Calculated properties

## α-cristobalite SiO2(101) with a single-silanol density of 4.9 nm⁻², band of the antisymmetric C-H stretch of CH2 bonded to C and O (the higher in wavenumber of 2 such; one mode per cell) at the reacting site after the step O-HfCl3* + glycol → O-HfCl2(OCH2CH2OH)* + HCl (earlier: HfCl4 binds at O-H and loses Cl as HCl), 1.6 nm² cell
r2SCAN+rVV10 results
remark: the product may have lower forms
mean bond distance of the stretching bonds: 1.094 Å
bond-projected interatomic force constant in Cartesian coordinates: 29.9 eV/Å²

## bare Mo(110), band of the C-C stretch of CH3 bonded to C (2 modes per cell) at the reacting site after the step ZnEt2 → ZnEt* + Et*, 1.1 nm² cell
GGA-PBEsol results
remark: the product may have lower forms
mean bond distance of the stretching bonds: 1.517 Å

## (0001) surface of β-Si3N4 bearing 6.0 NH2 and 6.0 NH per square nanometer, band of the N-H stretch of weakly hydrogen-bonded NH bonded to Ru and Si (one mode per cell) at the reacting site after the step N-H* + Ru(EtCp)(dmpd) → N-Ru(EtCp)* + Hdmpd (dmpd = 2,4-dimethylpentadienyl), 1.5 nm² cell
r2SCAN+rVV10 results
remark: the product may have lower forms
mean bond distance of the stretching bonds: 1.012 Å
bond-projected interatomic force constant in Cartesian coordinates: 41.6 eV/Å²
hydrogen-to-nitrogen distance in the hydrogen bond: 2.35 Å

## bare GaN(10-10), band of the Si-N stretch of N bonded to three Ga and Si (mixed with the symmetric Ga-N stretch of N bonded to three Ga and Si; one mode per cell) at the reacting site after the step SiMe3(NMe2) → SiMe3* + NMe2*, 1.0 nm² cell
rev-vdW-DF2 results
remark: the product may have lower forms
mean bond distance of the stretching bonds: 1.814 Å

## Ge(100)-2×1 saturated with one OH and one H per dimer (OH groups aligned on one side of the row), band of the Ge-O stretch of OH bonded to Ge (2 modes per cell) at the reacting site after the step O-H* + MoO2Cl2 → O-MoO2Cl* + HCl, 1.3 nm² cell
GGA-PBEsol results
remark: the product may have lower forms
mean bond distance of the stretching bonds: 1.854 Å

## amorphous Al2O3 slab bearing 7.2 OH per square nanometer of surface, band of the Al-O stretch of OH bonded to Al (mixed with the antisymmetric Al-O stretch of OH bonded to three Al; the 3rd highest in wavenumber of 3 such; one mode per cell), 1.1 nm² cell
r2SCAN+rVV10 results
remark: one small patch, and a learned potential made the glass
mean bond distance of the stretching bonds: 1.789 Å
bond-projected interatomic force constant in Cartesian coordinates: 13.5 eV/Å²

## bare amorphous-InGaZnO4 surface, band of the Al-C stretch of CH3 bonded to Al (one mode per cell) at the reacting site before the step AlMe2* → AlMe* + Me* (earlier: AlMe3 monomer dissociates at its bond to Me), 1.2 nm² cell
GGA-PBEsol results
remark: one small patch, and a learned potential made the glass
mean bond distance of the stretching bonds: 2.001 Å

## amorphous HfO2 with 6.7 OH per nm², band of the antisymmetric Hf-O stretch of O bonded to two Hf (one mode per cell) at the reacting site after the step O-HfCl3* + H2O → O-HfCl2(OH)* + HCl (earlier: HfCl4 binds at O-H and loses Cl as HCl), 1.2 nm² cell
r2SCAN+rVV10 results
remark: one small patch, and a learned potential made the glass; the product may have lower forms
mean bond distance of the stretching bonds: 1.906 Å
bond-projected interatomic force constant in Cartesian coordinates: 23.9 eV/Å²

## dimerized Si(100) slab (2×1 reconstruction, one terminal H per dimer atom), band of the symmetric Si-O stretch of O bonded to C and Si (the higher in wavenumber of 2 such; one mode per cell) at the reacting site after the step Si-H* + SiPh(OMe)3 → Si-SiPh(OMe)2* + MeOH, 1.2 nm² cell
GGA-PBEsol results
remark: the product may have lower forms
mean bond distance of the stretching bonds: 1.654 Å

## pristine Al(111) slab, band of the symmetric Al-Mo stretch of Mo bonded to four Al and four Cl (mixed with the motion of the slab's own bonds; Al-Cl stretch of Cl bonded to Al and Mo; one mode per cell) at the reacting site before the step MoCl4* → MoCl3* + Cl* (earlier: MoCl5 dissociates at its bond to Cl), 1.1 nm² cell
r2SCAN+rVV10 results
mean bond distance of the stretching bonds: 2.582 Å
bond-projected interatomic force constant in Cartesian coordinates: 5.1 eV/Å²
portion of the band attributable to the stated motion: 43 %

## hydroxylated hexagonal La2O3(0001) surface with 10.0 OH/nm², band of the La-O stretch of O bonded to Hf and three La (the higher in wavenumber of 2 such; one mode per cell) at the reacting site after the step O-H* + O-HfCl3* → (O)2HfCl2* + HCl (earlier: HfCl4 binds at O-H and loses Cl as HCl), 1.2 nm² cell
r2SCAN+rVV10 results
remark: one of several forms of this termination; the product may have lower forms
mean bond distance of the stretching bonds: 2.539 Å
bond-projected interatomic force constant in Cartesian coordinates: 1.1 eV/Å²

## AlN(10-10) with 1 ML NH2 atop surface Al and 1 ML H atop surface N (one per site), band of the Hf-N stretch of NH bonded to Al and Hf (one mode per cell) at the reacting site after the step N-H* + N-Hf(NH2)3* → (N)2Hf(NH2)2* + NH3 (earlier: HfCl4 binds at N-H and loses Cl as HCl, then NH3 replaces the grafted group's Cl with NH2, releasing HCl (three times)), 0.9 nm² cell
rev-vdW-DF2 results
remark: the product may have lower forms
mean bond distance of the stretching bonds: 2.057 Å